Calculated properties

PET-MAD-S 1.6 (machine-learned potential) run on Sb4Se7Si [No. 164] (remark: doubtful: it includes the strain energy of another functional's geometry) finished: E_form = -0.2 eV atom⁻¹
DFT-PBEsol run on La5YAs6 (lanthanum yttrium arsenide) [No. 12] finished: E_form = -1.5 eV atom⁻¹